Simulation summary

NiAl2 (space group P-3m1), -0.8% uniaxial deformation along [0001]; PW91 (remark: doubtful); average vF: 5.833 10⁵ m/s
B4PN3 (space group P-43m); PBEsol; lowest ω_opt(Γ) (< 0 if imaginary): 476.0 cm⁻¹; mean clamped-ion dielectric constant: 6.175; long-wavelength index of refraction (isotropic average): 2.485; ne − no: 0.000
Fe2Co (space group Fmmm), (010)-plane biaxial strain: -0.75%; MEAM (force field); strain energy Es: 1.652 meV atom⁻¹; ⟨σ∥⟩ (tension positive): -3.120 GPa
Nb5C2N3 (space group R-3m); r²SCAN; enthalpy of formation: -0.98 eV atom⁻¹
Li2MgSi2O6 (space group R-3), at 9 GPa; PBE; V/N: 8.4 Å³/atom
YPbPS (space group P4/mmm), (001)-plane biaxial strain: +2.4%; SevenNet-0 (machine-learned potential); V/N: 25.5 Å³/atom
pyrochlore La2Hf2O7 (space group Fd-3m); PBEsol; mh* (harmonic average over directions): 0.735 m₀
TaZrTe4 (space group P2/m), with the lattice vectors of TaPtTe4; r2SCAN+rVV10; mean nearest-neighbor separation: 2.819 Å; average of the 6 shortest interatomic distances from the Zr site: 2.885 Å